Computed values

Task: estimate the CHGNet 0.3.0 (machine-learned potential) result for α-germanium nitride ((112̄0) plane strained biaxially by +3%, remaining dimensions unchanged).
Answer: strain energy 18.94 meV atom⁻¹ and average in-plane normal stress (+ tensile, − compressive) 7.363 GPa

Task: estimate the PBE+D3(BJ) result for CuPt-ordered InGaSb₂ (biaxial ε_∥ = -0.8%, (0001) plane).
Answer: strain energy 1.232 meV atom⁻¹ and average in-plane normal stress (+ tensile, − compressive) -0.754 GPa

Task: estimate the PET-OMat-S (machine-learned potential) result for MnP-type NiSi in Pnma (+2.25% shear strain between [100] and [010]).
Answer: strain energy 2.258 meV atom⁻¹ and σ_shear 2.661 GPa

Task: estimate the PBE+D3(BJ) result for TaWMo₂Se₈ in Pmm2 (biaxial ε_∥ = +3%, (010) plane).
Answer: strain energy 22.89 meV atom⁻¹ and average in-plane normal stress (+ tensile, − compressive) 5.853 GPa